First-principles data

r2SCAN predicts that ZrO2 [P21/c] (baddeleyite structure, axes a < b < c, β = 99°, in tension along [010], other stresses relaxed) has a tensile Cauchy stress σ at a strain of 1% of 2.43 GPa, a tensile Cauchy stress σ at a strain of 2.5% of 6.42 GPa, a tensile Cauchy stress σ at a strain of 5% of 13.3 GPa, a tensile Cauchy stress σ at a strain of 7.5% of 19.7 GPa, a tensile Cauchy stress σ at a strain of 8.8% of 22.3 GPa and a tensile Cauchy stress σ at a strain of 10% of 24.4 GPa. HSE06-D3(BJ)//r2SCAN+rVV10 gives the reaction SiH2I2 → SiH2I* + I* (dissociative adsorption) on clean Si(100) with a buckled-dimer p(2×2) reconstruction (1.18 nm² cell) (remark: not checked against measurements) an adsorption energy prior to reaction (negative values indicate binding) of -1.12 eV and a product energy relative to the isolated reactants of -3.34 eV. B2GP-PLYP-D3(BJ)//ωB97X-D3(BJ) gives the gas-phase dissociative electron attachment e⁻ + Mg(NHMe)(NEtMe) → Mg(NHMe)⁻ + NEtMe (remark: not checked against measurements) a 0 K thermochemical threshold energy of 1.95 eV. r2SCAN gives Ti substituting for Si at the Σ5 (210)[001] symmetric tilt grain boundary in fluorite NiSi2 (substituting for Si 0.3 Å from the boundary plane, one solute atom per 1.30 nm²) (remark: not checked against measurements; the solute relaxes over 1 Å off that site) an impurity segregation energy with respect to a substitutional lattice site in bulk NiSi2 (negative if bound) of -0.57 eV.